We ran PET-OMat-S (machine-learned potential) on SnCd4S3Se2 (C2/m) and found that its GH is 27.97 GPa, its polycrystalline Young's modulus (Hill) is 72.45 GPa, its Poisson's ratio from the Hill-averaged bulk and shear moduli is 0.295, its speed of sound (longitudinal, polycrystalline) is 4.010 km s⁻¹, its vt (polycrystal) is 2.162 km s⁻¹ and its elastic Debye temperature θD is 253.3 K.

We ran DFT-LDA on SnCd2S2Te (I4/mmm, #139) (constrained to the Pb2SnS2Te lattice) and found that its DOS near EF (about ±0.2 eV) is 0.149 states/eV per atom.